First-principles data

1. rutile TiO2 with 2 Ti replaced by Al and 1 oxygen vacancy in a supercell of 8 formula units, single quasi-random supercell, zero stress: DFT-LDA (remark: not checked against measurements) energy relative to 0.75 rutile TiO2 + 0.125 corundum Al2O3 242.4 meV per formula unit